Computed values

At the LC-ωPBE-D3(BJ)/SMD//B3LYP-D4 level, the aqueous cleavage of the Ge-O bond of GeCl(OH)2-OGeH3 (a cluster model of GeO2) by H2O2 (keeping its O-O bond) (3 further explicit waters, etchant at 1 mol/L, associative path) (remark: this method missed its lab check) shows a free energy of the product complex with respect to the isolated reactants at 25 °C of 45.8 kJ mol⁻¹.

At the optB88-vdW//rev-vdW-DF2 level, the reaction Al(C2H5)(CH3)* → Al(C2H5)* + CH3* on Al-terminated Al3Ta(110) (remark: this method puts whole depositions too far uphill) shows a reaction energy relative to isolated adsorbed species, without coadsorbate interactions of 0.28 eV.

According to r2SCAN+rVV10//rev-vdW-DF2, the reaction Rh(CH2CHCH2)(CO)2* + H* → Rh(CO)2* + CH3CHCH2* on Rh(211) (remark: the same calculation in rev-vdW-DF2 missed its lab check; the saddle is only one stage's, and another may be higher; DFT didn't follow the whole path; the slab's lower magnetic state isn't used) has a ΔE‡ from the separately adsorbed reactants of 1.04 eV.

At the LAK + defect scattering theory level, an Al monovacancy in LuAl2 (#227) (remark: not checked against measurements) shows a dρ_0/dc (c → 0) of 24.8 μΩ cm per at.%.